Calculated properties

Nb2In5S4 (space group P-3m1) | r2SCAN | total magnetic moment per atom: 0.0 μB per atom
Cu2Te (cuprous telluride) (space group P63/mmc) | r2SCAN | total magnetic moment per atom: 0.0 μB per atom